{"formula": "Ag₇Ir", "sg": "Fm-3m", "case": "at p = 3 GPa", "xc": "DFT-PBEsol", "volume [Å3/atom]": 15.9}